compound & space group & case & functional & remark & result \\
\hline
cubic TiNb15 & Pm-3m & neutral Va_Nb defect (site 4 of 4), 32-atom cell & DFT-HSE06 & - & density of states within about 0.4 eV of the Fermi level 1.057 states/eV per atom \\
hexagonal YNb2B6 & P6/mmm & (10-10) face, 4.7 Å film & HISS & - & work function 4.93 eV \\
HgNO3I & Pnma & sheet, 2 layers & DFT (LDA) & - & hole mass (harmonic mean over directions) 3.476 m_e \\
In7GaSe5S3 & - & sheet & r2SCAN+D3(BJ)-ATM & doubtful & ionization potential 6.24 eV \\
Ca3Pd & - & (010) thin film, about 10 Å thick, with Sr for the outermost Ca & DFT-HSE06 & - & work function 2.44 eV \\
YFBr2 & - & sheet & r2SCAN+rVV10 & - & ionization potential 7.78 eV \\
trigonal BaYPt2P2 & P-3m1 & - & WC & - & density of states within about 0.2 eV of the Fermi level 0.282 states/eV per atom \\
trigonal MgScCu2Ga2 & P-3m1 & neutral Mg_Cu defect, 36-atom cell & DFT-HSE06 & - & density of states within about 0.4 eV of the Fermi level 0.324 states/eV per atom \\
orthorhombic CoNi5 & Cmmm & - & HSEsol & - & net moment 0.99 μB per atom \\
tetragonal Ni5Ga2Sb & I4/mmm & (100) face, 9.3 Å film & DFT-HSE06 & - & work function 4.70 eV \\
Cd3Hg2SeTe4 & R3m & neutral Cd vacancy (next to 4 Te), 40-atom cell, from the pure elements & DFT-r2SCAN & - & defect formation energy 2.54 eV \\
trigonal Ga8As7Sb & P3m1 & neutral Va_As defect (site 4 of 7), 48-atom cell, from the pure elements & PET-OMat-S (machine-learned potential) & - & defect formation energy 2.92 eV \\
tetragonal CoGaGe & P4/nmm & (001) face, 10.9 Å film & DFT-r2SCAN & - & surface energy 1.46 J/m² \\
Ga4Se3S & C2/m & sheet, 3 layers & DFT (LDA) & - & mean electron mass 0.15 electron masses \\
rhombohedral Mo6Cr7 & R-3m & (10-11) face, 8.2 Å film & DFT-HSE06 & - & work function 4.33 eV \\
rhombohedral Sb4SSeTe4 & R3m & neutral Se_i defect, 40-atom cell, from the pure elements & DFT (LDA) & - & defect formation energy 2.18 eV \\
rhombohedral Pd3AuP8 & R-3 & - & vdW-DF-C09 & - & density of states within about 0.4 eV of the Fermi level 0.352 states/eV per atom \\
cubic CrIr3 & Pm-3m & - & DFT-r2SCAN & - & density of states within about 0.4 eV of the Fermi level 0.679 states/eV per atom; spin polarisation near the Fermi level 33.22 %; largest spin moment on one atom 2.384 μB \\
tetragonal Co5GeSi4 & P4/m & - & DFT-r2SCAN & - & lattice constant a 6.416 Å; lattice constant c 2.614 Å; density 7.401 g/cm³; mean distance to the nearest neighbour 2.355 Å; shortest distance between two atoms 2.319 Å \\
tetragonal La2Fe2GeSi & P4mm & Ga_Si defect, 1 in 4 & r2SCAN+SOC & - & density of states within about 0.4 eV of the Fermi level 0.845 states/eV per atom \\
Ir5Pt & Cmmm & (100) surface, 7.7 Å film & DFT-PBEsol & - & computed band gap 0.00 eV \\
tetragonal Mg4NbRh5 & P4/mmm & (101) face, 12.2 Å film & rev-vdW-DF2 & - & work function 4.02 eV \\
monoclinic Ag2HgGeSe3Te & Cm & Cu_Ag defect, 1 in 8 & DFT-HSE06 & doubtful: it includes the strain energy of another functional's geometry & substitution energy -0.12 eV \\
rhombohedral ScZr4Se8 & R-3m & neutral C_i defect, 26-atom cell & EV93 & - & density of states within about 0.4 eV of the Fermi level 0.319 states/eV per atom \\